First-principles data

Compound, Symmetry, System, Method, Remark, Result
the reaction HCOOH* → HCOO* + H* on Ru(0001) precovered with 9.8 CO per nm², -, 1.02 nm² cell, harmonic transition-state theory on r2SCAN+rVV10//rev-vdW-DF2, the same calculation in rev-vdW-DF2 missed its lab check on clean surfaces' barriers; any barrier to entering the layer is left out, "base-10 logarithm of the reaction probability per incident gas molecule at 300 °C, if not blocked by the layer 0.0"
c-silicon, -, "W interstitial (W_{i}), charge +1, spin 1/2, about C3v symmetry, nucleus: W with 10 Si at 2.43 to 2.79 Å, part of the defect and with the most spin", PBEsol on HSE06 geometries, sensitive to the k-mesh, spin density integrated over the atom's Voronoi cell 0.120 electrons
gaseous Si(OMe)2(OiPr)⁻, -, "singlet, anion of: isopropoxodimethoxosilicon", ωB97X-D3(BJ), -, zero point energy (ZPE) 4.970 eV
bare Mo(110) surface, -, "Mo atom (in Cl3MoO; bonded to O and 3 Cl, and to 3 Mo of the surface) of the adsorbed product of the step MoOCl4 → MoOCl3* + Cl*, adsorption density 0.89 nm⁻²", r2SCAN on r2SCAN+rVV10 geometries, the product may have lower forms, "ground-state Bader charge of Mo 1.30 e; Bader charge on Mo in the core-hole state, including the charge of the hole 0.93 e; increase in the adsorbate's Bader electron population with the core hole (an overestimate of the charge transfer) 1.18"
Ga2Rh3La, P6/mmm, at the r2SCAN equilibrium geometry, r2SCAN + Boltzmann transport with a constant mean free path, not checked against measurements, "orbital magnetoresistance with the field perpendicular to the current (three-axis average, field × mean free path = 100 T nm) 1.3 %; orbital magnetoresistance with the field perpendicular to the current (three-axis average, field × mean free path = 1000 T nm) 29 %; orbital Δρ/ρ (B ∥ I, three-axis average, Bℓ = 100 T nm) 0.74 %; orbital Δρ/ρ (B ∥ I, three-axis average, Bℓ = 1000 T nm) 12 %"
8-formula-unit anatase TiO2 supercell with 1 Te substituted for Ti, -, "stress-free, space group Cm, the ideal anatase cell's axes a ≤ b", PBEsol on r2SCAN+rVV10 geometries, not checked against measurements, mean Born dynamical charge of titanium in the a direction 6.44 e; ⟨Z*bb⟩ of Ti 6.34 e; mean Born effective charge Z*cc of Ti 5.65 e; mean Born dynamical charge of tellurium in the a direction 6.85 e; ⟨Z*bb⟩ of Te 5.43 e; mean Born effective charge Z*cc of Te 5.83 e
"Ge-doped m-ZrO2 (P21/c), 6.25 cat% Ge", -, "0% biaxial strain relative to the polar phase's (001) plane, lowest-energy orientation for this phase, one Zr30Ge2O64 SQS cell", HSE06 on r2SCAN+rVV10 geometries, not checked against measurements, energy referenced to the polar Pca21 film -29.1 meV per formula unit
a-InGaZnO (In:Ga:Zn = 2:2:1), -, "O atom (bonded to 2 In and 1 Ga at 1.90 to 2.15 Å), defect-free quenched configuration #2", DFT-r2SCAN, such values missed their lab check; a learned potential made the glass, ¹⁷O quadrupolar coupling constant C_Q 4.70 MHz; quadrupole asymmetry parameter η 0.26
BN, F-43m, In on B's site, DFT-HSE06, this charge state isn't settled, "r_min(In–N), charge state q = 0 1.90 Å; off-centre displacement of the In atom at charge 0 0.01 Å"
Pt-for-Mo substitution in a freestanding 2H-phase MoSe2 monolayer, -, -, DFT-HSE06, -, stable defect charge q (EF = midgap) 0.00 e; most positive stable charge state 1 e; lower limit of the stable charge-state range -1 e
single gas-phase pair of neutral Ne and Tl atoms, -, "pair energy minus the sum of the isolated-atom energies, lowest state found", scalar-relativistic LDA, not checked against measurements, interaction energy ΔE_int at 0.6 Å 693.6 eV; interaction energy ΔE_int at 0.7 Å 407.8 eV; interaction energy ΔE_int at 0.8 Å 250.8 eV
Ge (Fd-3m) with Al on 1.56% of the Ge sites (6.8×10²⁰ cm⁻³), -, "periodic array of neutral dopants, at the undoped r2SCAN lattice, no spin-orbit coupling, conduction band edge taken at L", TASK on r2SCAN geometries, not checked against measurements, εv − εF for the undoped host with a jellium background at matched hole concentration 0.360 eV
"initially bare RuAl(110), after adsorbing 12.0 Br per nm²", -, "removal of one surface atom as RuBr4(g), 1.00 nm² cell", RPBE//r2SCAN+rVV10, "not checked against measurements; a rebuilt layer, which a real surface needn't reach; an upper bound; r2SCAN+rVV10's magnetism here may be an artefact", "ΔE_removal at the most favorable site found, with any ligands drawn from the surface 2.65 eV"
In-Ga-O in the amorphous phase (In:Ga at. ratio 1:1), -, "O atom (bonded to 2 In and 2 Ga; 3.72 Å from the defect) at interstitial H (charge -1; as a hydroxyl; nearest metals Ga at 2.5 Å, In at 2.6 Å, In at 2.8 Å, In at 2.9 Å and In at 3.0 Å)", LAK on r2SCAN geometries, "such values missed their lab check; a learned potential made the glass; metals trap two of the electrons, and in HSE06 such forms are almost never as stable as charge +1; includes a lasting rearrangement of the glass", ¹⁷O quadrupolar coupling constant C_Q 2.06 MHz
S at the coincidence interface of Cu(111) with Si-terminated 3C-SiC(111), -, "substituting on the most compressed Cu site, one solute atom per 0.72 nm², matched at 13:9 surface cells, rotated by 13.9°, SiC strained by -1.4% and -1.4%", DFT-r2SCAN, "not checked against measurements; an idealized interface, with no sites tried inside the SiC", segregation energy relative to a substitutional site in bulk Cu (negative = favorable segregation) -0.11 eV
reaction Ru(acac)(CO)2* → Ru(acac)(CO)* + CO* on Ru/Si-terminated CsCl-type RuSi(110), -, acac: acetylacetonate, RPBE//rev-vdW-DF2, -, Ea from the adsorbed reactant 0.04 eV